Calculated properties

When TaV$_2$W$_3$(101) (P4/mmm, No. 123) (11.8 Å thick film) is calculated with DFT (r2SCAN), the work function is 3.94 eV.

When palladium incorporated on the platinum sublattice in BaPt$_2$ (Fd$\bar{3}$m, No. 227) (1/16 substitution) is calculated with hybrid DFT (HSE06), the electronic DOS in a window of about ±0.4 eV centered on the Fermi energy is 0.313 states/eV per atom.